Formula  Case  Method  Remark  Result
heavily doped Si (Fd-3m) with Sn substituting for 0.781% of the host atoms (3.9×10²⁰ cm⁻³)  without spin-orbit coupling, periodic arrangement of neutral dopant atoms, undoped bulk r2SCAN cell dimensions  TASK on r2SCAN geometries  not checked against measurements  conduction electron group velocity as a fraction of the undoped band's at the filling level for one electron per dopant atom, corrected for folding by the dopant superlattice 1; conduction-band spectral weight after unfolding, at the energy one electron per impurity atom would reach 99 %; projection of the conduction band onto Sn atoms at the Fermi energy for one electron per dopant atom 1.0 %; host CB weight on the substitution site before doping (at E_F for one electron per dopant) 0.8 %
Ga-doped In2O3 (Ia-3, 4.8×10²⁰ cm⁻³, 1.56% of In sites substituted)  neutral dopant in a periodic supercell, site coordinated by 6 O, undoped r2SCAN lattice parameters, site symmetry -3, without SOC  TASK on r2SCAN geometries  not checked against measurements; another form is close in energy, and other methods may prefer it  conduction electron group velocity as a fraction of the undoped band's at the filling level for one electron per dopant atom, corrected for folding by the dopant superlattice 1; conduction-band spectral weight after unfolding, at the energy one electron per impurity atom would reach 100 %; projection of the conduction band onto Ga atoms at the Fermi energy for one electron per dopant atom 0.7 %; host CB weight on the substitution site before doping (at E_F for one electron per dopant) 0.9 %